Crystal & Space group & System & Functional & Remark & Work function [eV] & experiment \\
\hline
NbZr$_2$ & - & film, in (100) orientation,, ~8 Å thick, outermost Nb replaced by Ta & r2SCAN meta-GGA & - & 3.29 & - \\
BaRu2As2 & - & (101) film, about 8 Å thick (on the ordered crystal's own axes), with P for the outermost As & GGA-PBEsol & - & 4.06 & - \\
InSe2 & - & neutral In vacancy in a sheet, 24-atom cell & GGA-PBEsol & doubtful & 5.34 & - \\
Sc$_2$SbS & R3m & (11-20) surface, 5.6 Å thick & r²SCAN+SOC & - & 3.85 & - \\
Cu$_4$Ag$_3$ & Cm & (010) surface, 5.5 Å thick & HSE06 hybrid DFT & - & 4.16 & - \\
NbTaC$_2$ & I4$_1$/amd & (101) surface, 11.9 Å thick & GGA-PBEsol & - & 3.82 & - \\
InAgAu & I4mm & (110) surface, 15.2 Å thick & optB86b-vdW & doubtful & 4.63 & - \\
AlPdPtMg & F-43m & (110) surface, 17.4 Å thick & GGA-PBEsol & - & 4.46 & - \\
GaPd$_2$LaGe & P4/nmm & (100) surface, 4.3 Å thick & r²SCAN+rVV10 & - & 3.85 & - \\
SnV & - & film, in (10-11) orientation,, ≈8-Å-thick layer & r2SCAN meta-GGA & - & 4.51 & - \\
Mg4AlSn & P4/mmm & (101) surface, 3.9 Å film & vdW-DF-C09 & - & 3.33 & - \\
In$_2$ScSe$_4$ & R-3m & 2D sheet, 2-layer slab & r2SCAN meta-GGA & - & 3.89 & - \\
MnW$_2$Ti & P4/nmm & (100) surface, 8.6 Å thick & vdW-DF-C09 & - & 4.33 & - \\
Ga$_3$PtLa & I4mm & (100) surface, 8.7 Å thick & GGA-PBEsol & - & 4.03 & - \\
CrZrGe & P-62m & (10-10) surface, 5.8 Å thick & HSE06 hybrid DFT & doubtful & 3.59 & - \\
GaZn$_2$Ca$_3$ & P-3m1 & (11-20) surface, 7.7 Å thick & r2SCAN meta-GGA & - & 3.28 & - \\
Mo$_6$WNb$_2$ & C2/m & (110) surface, 8.4 Å thick & GGA-PBEsol & - & 4.09 & - \\
Cu$_4$Pt$_5$ & I4/mmm & (110) surface, 11.4 Å thick & WC & - & 5.49 & - \\
Ni$_2$Gd$_2$Mg$_3$ & Cmmm & (110) surface, 11.4 Å thick & GGA-PBEsol & - & 3.40 & - \\
L12 ZrAl3 & Pm-3m & (111) surface, 4.7 Å film & TASK & - & 4.09 & ZrAl3 (phase not stated): work function = 3.31 eV (1400 K, approximate) \\
Mn$_2$Sc$_2$CSi$_2$ & I4/mmm & (100) surface, 3.8 Å thick & HSE06 hybrid DFT & - & 3.58 & - \\
Pd$_8$Pt$_2$Rh & C2/m & (110) surface, 11.2 Å thick & HSE06 hybrid DFT & - & 5.05 & - \\
CuLuAs$_2$ & P4/nmm & (100) surface, 7.6 Å thick & GGA-PBEsol & - & 4.22 & - \\
Ni$_3$Co$_3$Ru & R3m & (11-20) surface, 5.0 Å thick & GGA-PBEsol & - & 4.56 & - \\
TaW3Mo4 & Immm & (010) surface, 8.9 Å film & HISS & - & 4.87 & - \\
Al2PAs & R-3m & (11-20) surface, 9.0 Å film & SCAN+rVV10 & - & 4.79 & - \\
Mg3Pd & P63/mmc & (11-20) surface, 9.2 Å film & SCAN+rVV10 & - & 3.97 & - \\
GaCuZr & Pnma & (100) surface, 12.9 Å thick & GGA-PBEsol & - & 4.65 & - \\
AlZn$_2$BaGe & I4mm & (100) surface, 11.1 Å thick & HSE06 hybrid DFT & - & 3.32 & - \\
NiHfSc & - & film, in (001) orientation,, ca. 8 Å thick, in the ordered crystal's own setting, outermost Sc sites occupied by Lu & r2SCAN meta-GGA & - & 2.98 & - \\
Sn$_2$AgPd & - & film, in (11-20) orientation,, ~10 Å thick, outermost Sn replaced by Bi & HSE06 hybrid DFT & - & 4.36 & - \\
Ir$_2$SrSi$_2$ & - & film, in (100) orientation,, ~8 Å thick, indexed on the ordered crystal's axes & TASK & - & 3.36 & - \\